Within HISS, a Si dangling bond (backed by three Si, a centre of the Pb family) with added NH2 near the interface of SiO2 on strained Si0.75Ge0.25(110), lattice-matched in-plane to Si (0.8 Å from interface 2 on the Si0.75Ge0.25 side) (remark: one site in one model; shallow levels aren't counted; a lower structure may be missing; its depth differs with its charge) is found to have a charge state with the lowest formation energy at every Fermi level in the Si0.75Ge0.25 gap of 0.00 e.